Calculated properties

DFT (r2SCAN) gives In4 La15 Sn1 in P4/mmm an atomic volume of 33 A^3/atom.

DFT (r2SCAN) predicts that Al1 Ni4 Zn1 Zr2 in P-3m1 has an atomic volume of 14 A^3/atom.

DFT (r2SCAN) predicts that corundum-type thallic oxide has a Tl 6s projected DOS at the Fermi level (states/eV per Tl atom) of 0.00, a Tl 6p projected DOS at the Fermi level (states/eV per Tl atom) of 0.001 and an O 2p projected DOS at the Fermi level (states/eV per O atom) of 0.068.

DFT (r2SCAN) predicts that NaCl-type thulium arsenide has an elastic constant C11 of 206 GPa, an elastic constant C12 of 27.4 GPa and an elastic constant C44 of 49.8 GPa.

DFT (r2SCAN) predicts that Al8 Ni1 Zr2 in P4/mmm has an unsigned quadrupole coupling constant (QCC) of Ni of 8.44 MHz and a highest zero-field quadrupole resonance frequency of the Ni nuclei of 4.22 MHz.

DFT (r2SCAN) predicts that Nb1 Ta14 W1 in Cmmm has a DOS at the Fermi level of 1.13 per eV per atom.

DFT (r2SCAN) gives Mg2IrGe2 in C2/m an elastic constant C44 of 23.1 GPa, an elastic constant C55 of 54.0 GPa, an elastic constant C66 of 32.8 GPa, an elastic constant C15 of 5.2 GPa, an elastic constant C25 of 12.1 GPa and an elastic constant C35 of 5.1 GPa.

DFT (r2SCAN) gives Ga2 Mg3 in R-3c a reflectivity at 450 nm of 80 %, a reflectivity at 550 nm of 81 %, a reflectivity at 633 nm of 74 % and a reflectivity at 650 nm of 72 %.

DFT (r2SCAN) gives Sc2Rh5B2As in P4/mbm an unsigned quadrupole coupling constant (QCC) of B of 0.534 MHz, a highest zero-field quadrupole resonance frequency of the B nuclei of 0.271 MHz, an As-site Vzz of 0.71 ×10²¹ V/m², an As-site field-gradient asymmetry parameter of 0.00, an unsigned quadrupole coupling constant (QCC) of As of 5.36 MHz and a highest zero-field quadrupole resonance frequency of the As nuclei of 2.68 MHz.

DFT (r2SCAN) gives Ag3 Ba4 Pd1 in Pmm2 an imaginary part of the interband dielectric function at 3 eV of 7.1 and an imaginary part of the interband dielectric function at 5 eV of 2.8.

DFT (r2SCAN) predicts that Ga2 Pd1 Pt2 in C2/m has an imaginary part of the interband dielectric function at 0.5 eV of 39, an imaginary part of the interband dielectric function at 0.75 eV of 36, an imaginary part of the interband dielectric function at 1 eV of 28, an imaginary part of the interband dielectric function at 1.25 eV of 22, an imaginary part of the interband dielectric function at 1.5 eV of 19 and an imaginary part of the interband dielectric function at 2 eV of 15.

r2SCAN+rVV10 gives As4 Be1 Cd1 Sn2 in I-4 an average electron effective mass of 0.07 m₀.

r2SCAN+rVV10 gives MgInGaSe4 in I-4 a 5s-projected electron count per In site in the occupied bands of 1.0, a DOS-weighted average of E − E_VBM over occupied In 5s states of -5.68 eV, a 5p-projected electron count per In site in the occupied bands of 1.6, a 4s-projected electron count per Ga site in the occupied bands of 1.0, a DOS-weighted average of E − E_VBM over occupied Ga 4s states of -6.87 eV and a 4p-projected electron count per Ga site in the occupied bands of 1.8.

r2SCAN+U gives Ce3 Nb1 O7 in Cmcm an average atomic basin volume of cerium from Bader analysis of 17.7 Å^3, an average atomic basin volume of niobium from Bader analysis of 9.1 Å^3 and an average atomic basin volume of oxygen from Bader analysis of 14.4 Å^3.

r2SCAN+rVV10 gives Cs3Rb2NaCl6 in C2/m a formation energy relative to the convex hull of 53 meV per atom, a cohesive energy (E_coh) of 3.32 eV/atom and a density of 3.15 g cm⁻³.

DFT (r2SCAN) gives Au1 Ca3 Sn2 in P4/mmm a Ca 3d projected DOS at the Fermi level (states/eV per Ca atom) of 0.35, an Au 5d projected DOS at the Fermi level (states/eV per Au atom) of 0.041, a Sn 5s projected DOS at the Fermi level (states/eV per Sn atom) of 0.060 and a Sn 5p projected DOS at the Fermi level (states/eV per Sn atom) of 0.47.

DFT (r2SCAN) predicts that gadolinium disulfide in P2_1/c has an energy separation to the next valence band of the same spin of 0.00 eV.

DFT (r2SCAN) gives Al3 Fe4 Si1 in P4/mmm a 3d-projected electron count per Fe site in the occupied bands of 7.0, an iron 3d band centre (filled states only, Fermi level at zero) of -2.21 eV, a 3p-projected electron count per Al site in the occupied bands of 2.4, an aluminum 3p band centre (filled states only, Fermi level at zero) of -4.19 eV, a 3p-projected electron count per Si site in the occupied bands of 2.8 and a silicon 3p band centre (filled states only, Fermi level at zero) of -5.07 eV.

DFT (r2SCAN) gives Ca2 Cu1 Ga2 in C2/m a formation enthalpy of -0.4 eV/atom.

DFT (r2SCAN) predicts that Al2 Au1 Ti3 in Cmmm has a largest local spin moment inside an integration sphere of 0.89 μ_B.

DFT (r2SCAN) predicts that Hf2 Mn1 Ru1 in P4/mmm has a Hf magnetic moment of -0.30 μ_B and a Mn magnetic moment of 2.97 μ_B.

DFT (r2SCAN) predicts that Ag1 Ga11 Sn1 in C2/m has an unscreened Drude plasma energy of 7.03 eV, a minimum unscreened ħω_p over polarizations of 6.38 eV, a lowest-energy plasmon of 13.32 eV, a localized surface plasmon resonance quality factor −ε1/ε2 at 633 nm of 1.9, a fraction of incident sunlight absorbed by an opaque specimen of 12 % and a VLT (10 nm film) of 10 %.

DFT (r2SCAN) gives Ag2 Au5 Pt1 in Pbam a real permittivity ε′ at 633 nm of -9.7 and an ε″(633 nm) of 12.

DFT (r2SCAN) predicts that Ag1 In3 Pd2 Y3 in P-62m has an Y-site Vzz of 3.54 ×10²¹ V/m², an Y-site field-gradient asymmetry parameter of 0.28, a Pd-site Vzz of 15.6 ×10²¹ V/m², a Pd-site field-gradient asymmetry parameter of 0.00, an unsigned quadrupole coupling constant (QCC) of Pd of 249 MHz and a highest zero-field quadrupole resonance frequency of the Pd nuclei of 74.7 MHz.